zircon LuVO4, Ge_V, substitution level 1/6 / DFT-r2SCAN / energy of substitution 5.5 eV
rhombohedral CsNaTlBi [R3m, No. 160], Se_Bi, substitution level 1/8 / SevenNet-l3i5 (machine-learned potential) / energy of substitution -2.0 eV
ScGaAl [P-6m2], Ta substituting for Sc, 1 in 12 / DFT (LDA) (remark: doubtful: it includes the strain energy of another functional's geometry) / energy of substitution 1.8 eV
monoclinic RuIr2Cu2Al4 [C2, No. 5], Fe_Ru, substitution level 1/4 / DFT-PBEsol / energy of substitution -0.7 eV
orthorhombic CrPd6Zn [Pmmm, No. 47], Ni_Zn, substitution level 1/4 / DFT-PBEsol / energy of substitution 1.5 eV
cubic Pt3Al [Pm-3m, No. 221], Pd_Pt, substitution level 1/24 / MACE-MPA-0 (machine-learned potential) / energy of substitution 0.1 eV
tetragonal Sr2Pd5P2 [P4/mmm, No. 123], La_Sr (16-fold site), substitution level 1/8 / r²SCAN+SOC (remark: doubtful: it includes the strain energy of another functional's geometry) / energy of substitution -1.0 eV
Ba2In2Bi2P [C2/m], Si substituting for Bi, 1 in 8 / PET-OMat-S (machine-learned potential) / energy of substitution 1.1 eV